tetragonal lanthanum tantalum nitride La3Ta2N6(101) surface (space group I4/mmm), 4.0 Å thick film by PET-MAD-S 1.6 (machine-learned potential) → surface energy 1.15 J/m²
Hf2AlC MAX phase (space group P63/mmc), (10-10) surface, 8.4 Å film by PET-MAD-S 1.6 (machine-learned potential) → surface energy 2.62 J/m²
orthorhombic SrAuIn intermetallic (space group Pnma), (010) facet, 9.5 Å thick film by DFT (r2SCAN) → surface energy 0.77 J/m²
orthorhombic Au6Ag5Cu intermetallic (space group Immm), (001) facet, 12.1 Å thick film by SG4 (remark: doubtful: it includes the strain energy of another functional's geometry) → surface energy 1.18 J/m²
orthorhombic Zr2Al3 intermetallic (space group Fdd2), (100) facet, 7.2 Å thick film by DFT (PBEsol) → surface energy 1.93 J/m²
Ti2AgAl3 (space group Cmmm), (010) surface, 6.2 Å film by DFT (r2SCAN) → surface energy 2.00 J/m²
rhombohedral CoCu intermetallic (space group R-3m), (10-11) facet, 8.5 Å thick film by hybrid DFT (HSE06) (remark: doubtful: it includes the strain energy of another functional's geometry) → surface energy 1.57 J/m²
tetragonal strontium ruthenium germanide SrRuGe3(100) surface (space group I4mm), 8.9 Å thick film by r2SCAN+SOC → surface energy 0.94 J/m²
hexagonal La6In2Al intermetallic (space group P-62m), (10-10) facet, 14.6 Å thick film by r2SCAN+SOC → surface energy 0.85 J/m²
tetragonal titanium copper hydride Ti2CuH2(100) surface (space group I4/mmm), 4.7 Å thick film by r2SCAN+rVV10 → surface energy 2.21 J/m²
tetragonal CaY2Ru intermetallic (space group P4/mmm), (110) facet, 12.0 Å thick film by r2SCAN+rVV10 → surface energy 1.11 J/m²
orthorhombic Pt3Au intermetallic (space group Pmmm), (110) facet, 6.9 Å thick film by r2SCAN+SOC → surface energy 1.49 J/m²